{"compound": "divanadium pentoxide (V2O5)", "space_group": "C2/m", "system": "Cr on the vanadium site", "method": "the study of a defect (r²SCAN+rVV10, along one configuration coordinate)", "defect luminescence FWHM at 300 K [eV]": 0.56, "defect Huang-Rhys factor S": 8.2}
{"compound": "pyrite-type magnesium difluoride", "system": "P on the F site", "method": "the study of a defect (r²SCAN, along one configuration coordinate)", "defect luminescence FWHM at 300 K [eV]": 1.09, "defect Huang-Rhys factor S": 104.2}